DFT results

With r²SCAN+rVV10, we obtain for In3GaBi4 (space group P-43m) an average volume per atom of 32.3 A^3/atom. With DFT-r2SCAN, we obtain for WNiPt (space group C2/c) a bulk modulus K of 291 GPa. Calculations on Hf4Ti2Os4Au3 (space group I4/mmm) with DFT-r2SCAN yield a bulk modulus K of 195 GPa. Calculations on Sc3Hf4N8 (space group R-3m) with DFT-r2SCAN yield a bulk modulus K of 214 GPa.